Calculated properties

compound  space group  method  result
Nb3S4  P6_3/m  r2SCAN+SOC  near-Fermi-level density of states (DOS, window half-width ≈ 0.4 eV) 0.432 states/eV per atom
zinc-blende Si0.5Ge0.5  F-43m  r²SCAN  E − E(P3m1) -5.76 meV per atom
Ti2HfSrBa2O9  Cmmm  GGA-PBE  atomic volume 13.4 A^3/atom
Sr3AsBi  Pm-3m  PBEsol+D3(BJ)  longitudinal sound speed in the polycrystalline material 3.620 km s⁻¹; vt (polycrystal) 2.152 km s⁻¹; Debye temperature (elastic) 212.3 K